DFT results

crystal, space group, functional, result
CoYSi2, Cmcm, r2SCAN, volume 15.9 Å³/atom
FeZr2Sb2, Pmc21, r2SCAN, net magnetic moment 0.00 μB/atom
SrI2, Pnma, "diffusion Monte Carlo on cohesion (with LDA's fixed nodes, against r2SCAN+rVV10)", correction by diffusion Monte Carlo to the cohesive energy -0.09 eV per atom
YOCl, R-3m, GW (G₀W₀@r2SCAN), computed band gap 6.74 eV